First-principles data

compound	method	remark	result
Pmc21 InGaN2(100) [wurtzite (11-20)] on Fd-3m Ge(110), fit 2	r2SCAN+rVV10	-	work of separation per unit area 1.59 J/m²; d<sub>min</sub> (film–substrate) 1.93 Å; interface dipole Δ -0.585 eV
hexagonal Mg(10-11) deposited on tetragonal LaCuOS(101)	r2SCAN+rVV10	-	d<sub>min</sub> (film–substrate) 2.00 Å; interface dipole Δ 0.589 eV
face-centered cubic Pt(111)/orthorhombic SnWO<sub>4</sub>(010) Schottky contact	r2SCAN+rVV10 with HSE06 band edges	this method failed a lab check: a barrier's change between two metals on one substrate	Φ<sub>Bn</sub> 0.792 eV; Φ<sub>Bp</sub> 0.986 eV
B2 SmRh(100) deposited on NaCl-type KI(100)	r2SCAN+rVV10	this method failed a lab check: work of separation	work of separation per unit area 0.811 J/m²